DFT results

copper scandium selenide CuScSe2 (No. 123) by r²SCAN -> electronic DOS in a window of about ±0.2 eV centered on the Fermi energy 0.338 states/eV per atom, average electron speed at the Fermi level 4.481 10⁵ m/s, orientationally averaged unscreened plasma frequency 3.286 eV, ab-plane unscreened plasma frequency 3.430 eV, free-carrier plasma energy in the c direction 2.978 eV, ρ × λ (directional average) 22.80 10⁻¹⁶ Ω m²
Mg3NF3 (No. 221) by GGA-PBEsol (remark: without LO-TO splitting) -> highest-frequency Γ mode without LO–TO splitting 586 cm-1